DFT-r2SCAN gives RhIrO$_3$ [P2$_1$/c, No. 14] a ΔE$_f$ of -0.72 eV per atom.
r2SCAN+rVV10 predicts that ThIr$_3$Sn$_2$ [P6/mmm, No. 191] has a ΔE$_f$ of -0.42 eV per atom.